First-principles data

P_C at a 90° C-core Shockley partial on the (0001) basal plane of SiC (silicon carbide) (P6<sub>3</sub>mc, No. 186) (4H polytype, Burgers vector 1/3⟨1-100⟩, line along ⟨11-20⟩, glide plane (0001), core structure: glide set, with the single-period reconstruction, one defect per 12.3 Å of line) was studied in dielectric-dependent r2SCAN hybrid on r2SCAN geometries (remark: the same calculation in r2SCAN missed its lab check in Si; the clean core has a lower form, which was corrected for; the core shifts or is rebuilt, so it depends on the defects' spacing), where its binding energy to the dislocation (positive if they attract, charge +1) equals 1.79 eV.